Calculated properties

[GGA-PBEsol] clean (001) surface of Si0.75Ge0.25, 2×1-reconstructed, band of the twist of SiH2 bonded to two Si (mixed with the wag of SiH2 bonded to two Si; one mode per cell) at the reacting site after the step Si2H6(g) → Si2H5* + H* (at the two atoms of one dimer (bare Si and bare Si)), cell area 2.4 nm² (remark: not checked against measurements; the product may have lower forms): absolute IR intensity A per cell (E-field perpendicular to the surface) = 0.1 km/mol
[ωB97M-V/SMD//B3LYP-D4] oxidation of the Si–Ge linkage in the SiGe model compound Si(OH)F2–GeH3 with AcOOH in H2O, stepwise oxidation mechanism, 3 additional explicit waters, etchant concentration 1 mol/L (remark: this method missed its lab check; ωB97M-V's barriers for Ge and SiGe are far above those from measured etch rates): overall free-energy barrier ΔG‡ (25 °C, largest climb from the reactants or any earlier minimum) = 63.0 kJ/mol, log10(k_Eyring/s⁻¹) per bond at 25 °C with 1 mol/L etchant = 1.7, log k_2 (Eyring, per bond, k_2 in M⁻¹ s⁻¹, 25 °C, infinite dilution) = 1.7